{"formula": "InGaZnO4 quenched into the amorphous state at 3 K ps⁻¹", "case": "O atom (bonded to 1 In, 2 Ga and 1 Zn; 3.26 Å from the defect) at an O vacancy (charge 0; the missing O was bonded to 3 In; nearest metals In at 1.9 Å, In at 2.0 Å, In at 2.1 Å, Zn at 2.9 Å and Ga at 3.4 Å)", "xc": "r²SCAN", "remark": "not checked against measurements; a learned potential made the glass; with the core hole its sign may differ", "O 1s XPS binding energy shift (initial-state approximation) referenced to the mean of all O sites in the defect-free film [eV]": 0.25, "initial-state O 1s core-level binding energy shift relative to the same atom in the defect-free structure [eV]": 0.14}